[r2SCAN+rVV10] Bi2 Ge2 S5 (P-3m1): energy above the ground-state hull = 85 meV atom⁻¹, atomisation energy per atom = 3.48 eV per atom, crystallographic density Dx = 5.75 g/cm³, heat of formation with spin-orbit effects included = -0.232 eV per atom